First-principles data

Within optB86b-vdW on r2SCAN geometries, vacancy-mediated migration of chromium in CuAl₂ (copper dialuminide) (I4/mcm) (Al-site substitutional–vacancy pair, vacancy also on the Al site) (remark: not checked against measurements; an upper bound; activation energies built on it missed their lab check) is found to have a migration barrier (within the (110) plane) of 0.94 eV, a upper bound on the migration barrier (in all three dimensions) of 1.59 eV and a top of the highest hop in which the guest moves (above the lowest guest-vacancy pair) of 0.90 eV.
Vacancy-mediated migration of cobalt in intermetallic RuTi (Pm-3m) (Ti-site substitutional–vacancy pair, vacancy also on the Ti site) was studied in r2SCAN meta-GGA (remark: not checked against measurements; an upper bound; activation energies built on it missed their lab check), where its migration barrier (in all three dimensions) equals 2.77 eV and its top of the highest hop in which the guest moves (above the lowest guest-vacancy pair) equals 2.23 eV.
Within r2SCAN meta-GGA, Mg migration by the interstitial mechanism in TaSi2 (P6222) (remark: not checked against measurements) is found to have a migration barrier (along [001]) of 1.11 eV, a migration barrier (in all three dimensions) of 1.24 eV and a solution energy at the highest saddle (against bulk Mg) of 6.33 eV.
Within DFT (PBEsol), migration of the hydrogen interstitial in rhombohedral lanthanum aluminum oxide (R-3c) (path: the lowest for long-range travel within one plane, charge -1) (remark: not checked against measurements) is found to have a migration barrier of 1.02 eV.
Within RPBE, diffusion of the Al vacancy along the coincidence interface of RuAl(110) with Ta-terminated WC-type TaN(0001) (6:10 heterointerface supercell, azimuthal angle 24.7°, misfit strain of 1.6% and -0.5% accommodated in TaN) (remark: the same calculation in r2SCAN missed its lab check; an idealized interface) is found to have a migration barrier (along [001]) of 2.73 eV and a migration barrier (along [1-10]) of 2.73 eV.
Migration of the boron interstitial in face-centered cubic metallic rhodium (path: the lowest for long-range travel) was studied in DFT (PBEsol), where its migration barrier equals 2.31 eV.
Within r2SCAN meta-GGA, Ag migration by the interstitial mechanism in TaN (P-6m2) (remark: not checked against measurements; a lower, disordered structure isn't counted) is found to have a migration barrier (within the (001) plane) of 1.81 eV, a upper bound on the migration barrier (in all three dimensions) of 3.82 eV, a solution energy at the highest saddle (against bulk Ag) of 16.38 eV, an energy of the true interstitial above the lowest form, where it takes a host atom's site of 0.40 eV and a migration barrier as a true interstitial, never resting on a host atom's site of 2.74 eV.
Within RPBE, the Co adatom on Si-terminated fluorite CoSi2(311) (bulk-truncated surface, most stable termination) (remark: the same calculation in r2SCAN missed its lab check on pure metals' adatoms; its lowest form is Si vacancy plus Si adatom plus Co adatom; this ideal face wouldn't be stable in equilibrium) is found to have a migration barrier (along [0-11]) of 1.35 eV, an activation energy of diffusion, formation plus migration (along [0-11], stoichiometric crystal at 300 °C) of 1.62 eV, a migration barrier counted from the lowest metastable state on its path (along [0-11]) of 1.17 eV and a saddle-point energy relative to the unreconstructed defect (along [0-11]) of 1.19 eV.
Within DD-PBE0, diffusion of the pair of substitutional Ge and a vacancy on Si sites along the Σ7 (321)[-111] symmetric tilt grain boundary in diamond-cubic Si (charge state 0) (remark: not checked against measurements) is found to have a migration barrier (along [-111]) of 2.72 eV, a migration barrier (along [1-45]) of 2.72 eV, a migration barrier in the easiest direction minus the bulk's of 2.15 eV and a migration barrier in the easiest direction minus the bulk's, plus the segregation energy of -0.81 eV.
Within HSE06 hybrid DFT, migration of the calcium interstitial in beta-gallia (path: the lowest for long-range travel along one line, charge +2) (remark: not checked against measurements) is found to have a migration barrier of 0.85 eV.
Rh migration by the vacancy mechanism in TiSi2 (Fddd) (on Ti's site, paired with a vacancy of Ti, axes a < b < c) was studied in RPBE on r2SCAN geometries (remark: not checked against measurements; an upper bound; activation energies built on it missed their lab check), where its migration barrier (along [1-10]) equals 3.79 eV, its upper bound on the migration barrier (within the (001) plane) equals 3.99 eV, its upper bound on the migration barrier (in all three dimensions) equals 4.02 eV and its top of the highest hop in which the guest moves (above the lowest guest-vacancy pair) equals 3.50 eV.
the Pd adatom on Pd-terminated Fe2P-type Pd2Si(11-20) (ideal cut, lowest-energy termination) was studied in RPBE (remark: the same calculation in r2SCAN missed its lab check on pure metals' adatoms; this ideal face wouldn't be stable in equilibrium; the crystal distorts easily, so it may depend on the cell), where its migration barrier (along [001]) equals 0.72 eV and its migration barrier counted from the lowest metastable state on its path (along [001]) equals 0.29 eV.
Within RPBE, diffusion of the Ni self-interstitial along the (110) twin boundary in MnP-type NiSi (remark: not checked against measurements) is found to have a migration barrier (along [001]) of 1.11 eV.
Within HSE06 hybrid DFT, P migration by the vacancy mechanism in CuAu-I ordered InGaAs2 (P-4m2) (an ordered alloy, path: the lowest for long-range travel within one plane, on As's site, paired with a vacancy of As, charge +1) (remark: not checked against measurements) is found to have a migration barrier of 2.55 eV.
Migration of the fluorine interstitial in alpha-quartz germanium oxide (P3₁21) (path: the lowest for long-range travel along one line, charge -1) was studied in r2SCAN meta-GGA (remark: not checked against measurements), where its migration barrier equals 0.25 eV.
Within HSE06 hybrid DFT, Mg migration by the interstitial mechanism in rutile SnO2 (P42/mnm) (path: the lowest for long-range travel along one line, charge +2) (remark: not checked against measurements) is found to have a migration barrier of 0.29 eV, a migration volume (positive if pressure raises the barrier) of 2.0 Å³, a slope of the migration barrier with tensile biaxial strain in the (001) plane of -33 meV/% and a slope of the migration barrier with tensile strain under uniaxial stress along [100] of -7 meV/%.
Within HSE06 hybrid DFT, migration of the palladium interstitial in cubic diamond (carbon) (path: the lowest for long-range travel, charge 0) is found to have a migration barrier of 3.99 eV.
Within RPBE on r2SCAN geometries, vacancy-mediated migration of silver in Ru (elemental ruthenium) (P6₃/mmc) (Ru-site substitutional–vacancy pair, vacancy also on the Ru site) (remark: not checked against measurements) is found to have a migration barrier (within the (001) plane) of 2.12 eV, a upper bound on the migration barrier (in all three dimensions) of 2.15 eV, a top of the highest hop in which the guest moves (above the lowest guest-vacancy pair) of 1.28 eV and a solute-vacancy binding energy (positive if they attract) of 0.41 eV.
Pd migration by the vacancy mechanism in Cu (Fm-3m) (path: the lowest for long-range travel, on Cu's site, paired with a vacancy of Cu) was studied in DFT (PBEsol), where its migration barrier equals 0.98 eV.
Within r2SCAN meta-GGA, vacancy-mediated migration of cobalt in TiTaN₂ (titanium tantalum nitride) (I4₁/amd) (ordered compound, not a random alloy, X_N–V_N pair (X = migrating atom)) (remark: not checked against measurements; activation energies built on it missed their lab check) is found to have a migration barrier (in all three dimensions) of 2.52 eV and a top of the highest hop in which the guest moves (above the lowest guest-vacancy pair) of 2.04 eV.
Within PBEsol on r2SCAN geometries, migration of the cobalt interstitial in WC (tungsten monocarbide) (P-6m2) (remark: not checked against measurements) is found to have a migration barrier (within the (001) plane) of 3.02 eV, a upper bound on the migration barrier (in all three dimensions) of 5.59 eV and a solution energy at the highest saddle (against bulk Co) of 8.53 eV.
Within r2SCAN meta-GGA, Co migration by the interstitial mechanism in VN (P-6m2) (remark: not checked against measurements) is found to have a migration barrier (in all three dimensions) of 2.69 eV and a solution energy at the highest saddle (against bulk Co) of 10.13 eV.
Within DFT (PBEsol), migration of the silver interstitial in o-hafnium dioxide (Pca2₁) (path: the lowest for long-range travel along one line, charge 0) (remark: not checked against measurements) is found to have a migration barrier of 1.05 eV.
Within RPBE, V_Os in OsSi (osmium monosilicide) (Pm-3m) (remark: the same calculation in r2SCAN missed its lab check on diffusion in compounds) is found to have a migration barrier of 4.17 eV and an activation energy of diffusion, formation plus migration (stoichiometric crystal at 300 °C) of 5.13 eV.
Within DFT (PBEsol), V_N-mediated C_N diffusion in rock-salt zirconium(III) nitride (Fm-3m) (path: the lowest for long-range travel) (remark: not checked against measurements) is found to have a migration barrier of 4.73 eV.
a vacant surface lattice site on (110)-oriented fcc Al (bulk-truncated surface) was studied in r2SCAN meta-GGA (remark: this method missed its lab check on pure metals' adatoms; this ideal face wouldn't be stable in equilibrium), where its migration barrier (along [-110]) equals 0.54 eV and its migration barrier (across [-110]) equals 0.54 eV.
the nickel vacancy at the nickel/silicon-terminated (111) face of Ni₃Si in the L12 structure (bulk-truncated surface) was studied in RPBE (remark: the same calculation in r2SCAN missed its lab check on pure metals' adatoms; uses lower magnetic states in which it wasn't relaxed), where its migration barrier equals 0.62 eV and its activation energy of diffusion, formation plus migration (stoichiometric crystal at 300 °C) equals 1.37 eV.
diffusion of the Si vacancy along the (103)[010] symmetric tilt grain boundary in C11b WSi2 was studied in DFT (PBEsol) (remark: not checked against measurements), where its migration barrier (along [010]) equals 1.09 eV, its migration barrier (along [-301]) equals 1.59 eV, its migration barrier in the easiest direction minus the bulk's equals 0.42 eV and its migration barrier in the easiest direction minus the bulk's, plus the segregation energy equals -1.13 eV.
Migration of the cobalt interstitial in Nb₄N₃ (niobium nitride) (I4/mmm) was studied in RPBE on r2SCAN geometries (remark: not checked against measurements), where its migration barrier (in all three dimensions) equals 3.48 eV and its solution energy at the highest saddle (against bulk Co) equals 5.86 eV.
a vacant Al site at the Ca-terminated (111) surface of C15-phase Al₂Ca (surface reconstructed within the as-cleaved cell, lowest-energy structure found) was studied in r2SCAN meta-GGA (remark: this method missed its lab check on pure metals' adatoms; uses lower magnetic states in which it wasn't relaxed; this form of the face wouldn't be stable in equilibrium), where its migration barrier equals 2.54 eV and its activation energy of diffusion, formation plus migration (stoichiometric crystal at 300 °C) equals 3.95 eV.
Within RPBE, V_Co-mediated Sn_Co diffusion in hcp cobalt metal (path: the lowest for long-range travel) is found to have a migration barrier of 1.12 eV.
Within RPBE, a self-adatom on bcc W(111) (extended 135-site supercell, bulk-truncated surface) (remark: the same calculation in r2SCAN missed its lab check; this ideal face wouldn't be stable in equilibrium) is found to have a migration barrier of 2.38 eV.